First-principles data

formula, symmetry, case, functional, average DOS within approximately ±0.4 eV of the Fermi level [states/eV per atom]
Pt2In3, P-3m1, "substitutional Hf impurity at the In site (Hf_In) (6-fold site), on 1 of 18 sublattice sites", PBEsol, 0.276
Y4Pd3Ge, Pmm2, "neutral interstitial H atom (H_i), 32-atom simulation cell", HSE06, 0.516